According to CCSD(T)//PBE0-D3(BJ), the gas-phase reaction NH2Br → NH2 + Br (remark: not checked against measurements) has a reaction enthalpy for bond cleavage at 298 K of 208.7 kJ mol⁻¹.
According to r²SCAN, an O vacancy with added 2 H near the interface of amorphous HfO2 on amorphous InGaZnO4 (0.8 Å into the amorphous InGaZnO4 from interface 1) (remark: one site in one model; one charge is only metastable; the glass itself may hold the carrier; the passivant doesn't stay bonded at the defect; includes a wider rearrangement of the stack; the same calculation in HSE06 missed its lab check) has a (+4/+2) charge transition level above the VBM of amorphous InGaZnO4 of 2.05 eV.